DFT results

AlSiGeTaO8 (I-4m2) / DFT (r2SCAN) / calculated smallest direct gap: 4.728 eV
InTl2I3 (Cmmm), at 3 GPa / LAK / calculated band gap: 0.7 eV
GeSn2N4 (I-42d), at 4 GPa / PET-OMat-S (machine-learned potential) (remark: without LO-TO splitting) / top optical phonon: 756 cm-1
chromium niobate (CrNbO4) (Cmmm) / DFT-PBE (remark: without LO-TO splitting) / top optical phonon: 702 cm-1
Au2S (Pn-3m) / HSE06@PBE / calculated band gap: 2.6 eV
Co21W2B6 (Fm-3m) / DFT-PBE / lattice constant a: 10.44 Å; vs experimental value: a = 10.506 Å (Cr23C6 type (tau))
La2YTi3O9 (P-3m1), at 4 GPa / PET-OMat-S (machine-learned potential) / volume: 12 Å³/atom
Sn2Si3C5 (Cm) / MACE-MPA-0 (machine-learned potential) (remark: without LO-TO splitting) / top optical phonon: 748 cm-1
AlCuCo (I4mm) / DFT-PBEsol / density: 7.174 g/cm³ / mean distance to the nearest neighbour: 2.430 Å / lattice constant a: 2.837 Å / lattice constant c: 8.595 Å / mean distance from the Cu site to its 14 nearest neighbours: 2.639 Å
perovskite potassium nickel trifluoride, +0.75% isotropic strain within the (001) plane / PBEsol+U (remark: not the ground state) / net moment: 0.4 μB/atom
body-centered cubic aluminum / PW91 (remark: doubtful: it includes the strain energy of another functional's geometry) / energy relative to the fcc structure: 100.8 meV/atom
BaAg2S2 (P-3m1), +3% biaxial strain in the (10-10) plane, other dimensions held / MACE-MPA-0 (machine-learned potential) / energy relative to the unstrained cell: 15.49 meV/atom / mean in-plane stress, positive in tension: 3.135 GPa
WSi2C3 (P3m1) / DFT-PBEsol / energy of formation: 0.1 eV/atom
sodium thioarsenate (Na3AsS4) (P-421c), +1.2% isotropic strain within the (100) plane / DFT-PBE / volume: 23 Å³/atom
HfZrTiSe6, sheet, +2.4% biaxial strain in its plane / vdW-DF-cx / electron affinity: 5.4 eV
HfGe5N8 (R-3m) / PET-OMat-S+D3(BJ) (machine-learned potential) / shear modulus (Hill average): 144.2 GPa / Young's modulus (Hill average): 350.7 GPa / elastic constant C11: 437.7 GPa / elastic constant C12: 102.6 GPa / elastic constant C13: 95.10 GPa / elastic constant C33: 393.1 GPa